Calculated properties

Q: What does r2SCAN+rVV10 with HSE06 band edges give for F-43m InSb(110) on I-42d CuInTe2(110)?
A: The valence offset (film less substrate) is 0.38 eV and the conduction offset (film less substrate) is -0.36 eV.

Q: What does r2SCAN+rVV10 with HSE06 band edges give for WTeS/MoSe2 bilayer?
A: The electron barrier from the lower sheet into the upper is -0.536 eV.

Task: estimate the r2SCAN+rVV10 result for P63/mmc Ti2GaN(0001) on Ia-3 Ho2O3(100) (remark: this method failed a lab check: work of separation).
Answer: work of separation 1.91 J/m²

Q: What does r2SCAN+rVV10 with HSE06 band edges give for cubic ZrO2(111) deposited on cuprite Cu2O(111)?
A: The valence offset (film less substrate) is -2.29 eV and the conduction offset (film less substrate) is 0.76 eV.

Q: What does r2SCAN+rVV10 with HSE06 band edges give for the rutile IrO2(110)/cubic K2PtCl6(100) interface (remark: this method failed a lab check: a barrier's change between two metals on one substrate)?
A: The electron barrier is 0.61 eV and the hole barrier is 2.32 eV.

Q: What does r2SCAN+rVV10 give for the L10 NbIr(101)/SiO2(101) [P41212] interface?
A: The shortest distance across is 2.05 Å and the interface dipole is -2.20 eV.

Task: estimate the r2SCAN+rVV10 result for I4/mmm Ca4As2O(001) on F-43m ZnS(110).
Answer: work of separation 0.67 J/m², shortest distance across 2.38 Å and interface dipole -1.55 eV

Task: estimate the r2SCAN+rVV10 with HSE06 band edges result for the AlB2-type YSi2(11-20)/orthorhombic Ba2ZnAs2(010) interface (remark: this method failed a lab check: a barrier's change between two metals on one substrate).
Answer: electron barrier 0.47 eV and hole barrier 0.65 eV

Task: estimate the r2SCAN+rVV10 result for In2Se3-tet on GeSe.
Answer: binding energy 16.03 meV/Å², spacing 3.375 Å and interface dipole -0.058 eV

Task: estimate the r2SCAN with HSE06 band edges result for Ti2AlN in contact with Ge(001) (remark: this method failed its lab check).
Answer: electron barrier 0.48 eV and hole barrier 0.17 eV

Task: estimate the r2SCAN+rVV10 with HSE06 band edges result for Hf(0001) in contact with Sn-terminated SrSnO3(010) (orthorhombic perovskite structure) (remark: the interface didn't stay intact).
Answer: electron barrier -0.10 eV

Q: What does r2SCAN+rVV10 give for the cubic ScAl3(111)/tetragonal BaCu2O2(100) interface?
A: The shortest distance across is 1.82 Å and the interface dipole is 1.68 eV.

Task: estimate the r2SCAN with HSE06 band edges result for Cd3Pb on top of a-Al2O3 (remark: a learned potential made the glass; doubtful).
Answer: hole barrier 4.431 eV

Task: estimate the DFT (r2SCAN) result for largely disordered Au3Pb on amorphous ZrO2 with 7 O/nm² between them (remark: a learned potential made the glass; this method failed its lab check).
Answer: effective work function 5.645 eV

Q: What does r2SCAN+rVV10 with HSE06 band edges give for F-43m AlAs(110) on Pm-3m Na3OCl(100)?
A: The valence offset (film less substrate) is 1.21 eV and the conduction offset (film less substrate) is -0.47 eV.

Task: estimate the r2SCAN+rVV10 result for Pmmn Cu3Sn(001) on Immm Sr2PdO3(001) (remark: this method failed a lab check: work of separation).
Answer: work of separation 0.70 J/m²

Q: What does r2SCAN+rVV10 with HSE06 band edges give for Pmmn CuTe(001) on Pmc21 InGaN2(010) [wurtzite (10-10)] (remark: this method failed a lab check: a barrier's change between two metals on one substrate)?
A: The electron barrier is 0.69 eV and the hole barrier is 0.90 eV.

Q: What does r2SCAN+rVV10 with HSE06 band edges give for orthorhombic GdAlO3(100) deposited on tetragonal Ba2OTe(001) (remark: 4f levels left out)?
A: The valence offset (film less substrate) is -2.57 eV and the conduction offset (film less substrate) is 1.85 eV.

Q: What does a dielectric-dependent hybrid+SOC give for β-Ga2O3/β-AlIn0.5Ga0.5O3, strained to β-AlIn0.5Ga0.5O3 (−201) (remark: this method failed a lab check: barrier for holes)?
A: The hole barrier from the first layer into the second is -0.136 eV.

Q: What does r2SCAN+rVV10 give for Al(001) in contact with CoSi(001) (FeSi structure)?
A: The spacing is 1.69 Å.

Q: What does r2SCAN+rVV10 give for the cubic SrTl(111)/rhombohedral Ga2O3(0001) interface?
A: The shortest distance across is 2.47 Å and the interface dipole is -1.50 eV.

Task: estimate the r2SCAN+rVV10 result for R-3m TlErS2(0001) on P21/m Bi2In4S9(101).
Answer: work of separation 0.52 J/m², shortest distance across 2.97 Å and interface dipole -0.25 eV

Task: estimate the r2SCAN+rVV10 result for Fm-3m ErSb(100) on F-43m LiAlSi(110) (remark: this method failed a lab check: work of separation).
Answer: work of separation 0.86 J/m²

Task: estimate the r2SCAN+rVV10 with HSE06 band edges result for the hexagonal Ru(0001)/trirutile Bi2MgO6(101) interface (remark: this method failed a lab check: a barrier's change between two metals on one substrate).
Answer: electron barrier -0.60 eV and hole barrier 1.66 eV